Computed values

| Formula | Case | Functional | Remark | Result |
|---|---|---|---|---|
| the reaction MoHCp2* → MoH(Cp)* + (Cp)* on Mo(110) | - | harmonic transition-state theory on r2SCAN+rVV10//rev-vdW-DF2 | the same calculation in rev-vdW-DF2 missed its lab check on barriers; the saddle has no imaginary mode on a rigid slab | log₁₀ of the forward rate constant kf (s⁻¹) at 200 °C 9.8; log₁₀ of the forward rate constant kf (s⁻¹) at 300 °C 10.3; log₁₀ of the forward rate constant kf (s⁻¹) at 400 °C 10.8; log10 kb (s⁻¹ per site, unit coverages) at 300 °C 7.5 |
| loss of one H atom from adsorbed CH2CHCCH2O to the Ru(10-15) surface, leaving CHCHCCH2O* and H* | - | harmonic transition-state theory on RPBE//rev-vdW-DF2 | - | log₁₀ of the forward rate constant kf (s⁻¹) at 200 °C 9.9; log₁₀ of the forward rate constant kf (s⁻¹) at 300 °C 10.5; log₁₀ of the forward rate constant kf (s⁻¹) at 400 °C 10.8; log10 kb (s⁻¹ per site, unit coverages) at 300 °C 7.0 |
| the reaction TiCpCl3* + Si* → TiCpCl2* + SiCl* on Si-terminated C49-TiSi2(021) (axes a < c < b) | - | harmonic transition-state theory on r2SCAN+rVV10//rev-vdW-DF2 | the same calculation in rev-vdW-DF2 missed its lab check on barriers; a lower path, on which other bonds change too, may exist; the barrier may be too low, as DFT didn't follow the whole path | log10 k_fwd (s⁻¹ per site, unit coverages) at 200 °C 5.4; log10 k_fwd (s⁻¹ per site, unit coverages) at 300 °C 6.4; log10 k_fwd (s⁻¹ per site, unit coverages) at 400 °C 7.2 |
| the reaction CH2CH(CH)O* + O* → CH2CH(C)O* + OH* on Rh(211) | - | harmonic transition-state theory on RPBE//rev-vdW-DF2 | - | log10 k_fwd (s⁻¹ per site, unit coverages) at 200 °C -2.0; log10 k_fwd (s⁻¹ per site, unit coverages) at 300 °C 0.6; log10 k_fwd (s⁻¹ per site, unit coverages) at 400 °C 2.4; log10 kb (s⁻¹ per site, unit coverages) at 300 °C -6.6 |
| the reaction MoH* + H* → Mo* + H2* on Mo/N-terminated β-Mo2N(001) | - | harmonic transition-state theory on RPBE//rev-vdW-DF2 | only an estimate, as no saddle converged | log10 k_fwd (s⁻¹ per site, unit coverages) at 200 °C 2.3; log10 k_fwd (s⁻¹ per site, unit coverages) at 300 °C 4.2; log10 k_fwd (s⁻¹ per site, unit coverages) at 400 °C 5.5; log10 kb (s⁻¹ per site, unit coverages) at 300 °C 9.2 |
| elementary step Mo(cyclo[CCHCHCHCH])* → Mo* + cyclo[CCHCHCHCH]* over Mo3Si(110) with Si termination | - | harmonic transition-state theory on optB88-vdW//rev-vdW-DF2 | the same calculation in rev-vdW-DF2 missed its lab check on barriers; a much lower path may exist | log₁₀ of the forward rate constant kf (s⁻¹) at 200 °C -11.2; log₁₀ of the forward rate constant kf (s⁻¹) at 300 °C -6.8; log₁₀ of the forward rate constant kf (s⁻¹) at 400 °C -3.7; log10 kb (s⁻¹ per site, unit coverages) at 300 °C 5.8 |
| loss of one H atom from adsorbed SiH3F to the surface, forming SiH2F* and H*, on Si-terminated NiSi2(111) | - | harmonic transition-state theory on optB88-vdW//rev-vdW-DF2 | the same calculation in rev-vdW-DF2 missed its lab check on barriers | log₁₀ of the forward rate constant kf (s⁻¹) at 200 °C 3.9; log₁₀ of the forward rate constant kf (s⁻¹) at 300 °C 5.3; log₁₀ of the forward rate constant kf (s⁻¹) at 400 °C 6.3; log10 kb (s⁻¹ per site, unit coverages) at 300 °C 0.3; log10 of the reactive sticking probability at 300 °C -7.2 |
| the reaction Co(iPr-amd)2* → Co(CH3CH(CH3)NC(CH2)NCH(CH3)CH3)(iPr-amd)* + H* on Si-terminated CoSi2(111) | iPr-amd: N,N'-diisopropylacetamidinate | harmonic transition-state theory on optB88-vdW//rev-vdW-DF2 | the same calculation in rev-vdW-DF2 missed its lab check on barriers | log₁₀ of the forward rate constant kf (s⁻¹) at 200 °C 4.9; log₁₀ of the forward rate constant kf (s⁻¹) at 300 °C 6.2; log₁₀ of the forward rate constant kf (s⁻¹) at 400 °C 7.2; log10 kb (s⁻¹ per site, unit coverages) at 300 °C 0.4; log10 of the reactive sticking probability at 300 °C 0.0 |